Calculated properties

According to PBEsol+D3, tetragonal K2TeBr4 [I4/mmm, no. 139] has an E_f of -1.46 eV/atom.
According to MS0, the neutral Cl self-interstitial in cubic PbCl2 (lead chloride) [Fm-3m, no. 225] (24 atoms per supercell) (remark: doubtful: the cell, or its vacuum, may be too small for this result) has a computed largest gap near EF of 3.100 eV and a computed E_LUMO − E_HOMO of 0.612 eV. As measured, undoped PbCl2 (orthorhombic, Pnma) has a band gap of 4.88 eV (298 K).